DFT-PBEsol gives the (11-20) surface of CaAg2Se2 [P-3m1] (8.6 Å film) a calculated band gap of 0.8 eV.

DFT-r2SCAN predicts that orthorhombic La$_3$Pd$_3$Ge [Imm2] has a calculated band gap of 0.0 eV.

DFT-HSE06 gives a thin (010)-oriented layer of CaAuZn$_2$ (about 10 Å thick (on the ordered crystal's own axes)) a calculated band gap of 0.0 eV.

DFT-PBEsol gives trigonal Sr$_2$PtIn$_6$ [P$\bar{3}$m1] a calculated band gap of 0.0 eV.

DFT (LDA) predicts that a (100) slab of tetragonal Ni$_2$AuIn [I$\bar{4}$m2] (7.6 Å film) has a calculated band gap of 0.0 eV.

DFT (LDA) predicts that a 2D sheet of monoclinic In$_2$Ga$_2$S$_3$Se [Cm] (2 layers) has a calculated band gap of 1.5 eV.

DFT-HSE06 predicts that a (010) slab of double perovskite MgLa$_2$PtO$_6$ (11.3 Å film) has a calculated band gap of 2.0 eV.

WC gives Nb3WC4 [R-3m] a calculated band gap of 0.0 eV.

DFT-HSE06 gives a (010) slab of monoclinic Ag$_2$HgGeSSe$_3$ [Cm] (16.6 Å film) a calculated band gap of 1.4 eV.

HSE06+D3(BJ) gives monoclinic In$_2$Se$_5$ [C2/m] a calculated band gap of 1.6 eV.

vdW-DF-cx predicts that a (10$\bar{1}$0) slab of hexagonal WNi$_3$ [P6$_3$/mmc] (8.7 Å film) has a calculated band gap of 0.0 eV.

vdW-DF-C09 predicts that a (11$\bar{2}$0) slab of hexagonal BaGaAl [P$\bar{6}$m2] (13.3 Å film) has a calculated band gap of 0.0 eV.